| Formula | Symmetry | System | Functional | Result | experiment |
|---|---|---|---|---|---|
| zincblende SiC | - | +1% biaxial strain in the (001) plane, other dimensions held | GW (G₀W₀@PBE) | calculated direct band gap 5.565 eV | unstrained SiC (3C, F-43m): smallest direct gap = 6.0 eV (298 K) |
| Ca4PdO6 | No. 167 | -3.6% biaxial strain in the (0001) plane | LAK | calculated direct band gap 2.216 eV | - |
| CsRb2Mn2F7 | No. 139 | - | DFT (r2SCAN) | magnetic moment per atom 0.00 μ_B/atom | - |
| ordered SnTe1.5S0.5 | No. 166 | on the lattice of Sn2Se3S | DFT (r2SCAN) | mean nearest-neighbour distance 2.745 angstrom; average distance from the Te site to its 3 nearest neighbors 2.882 angstrom | - |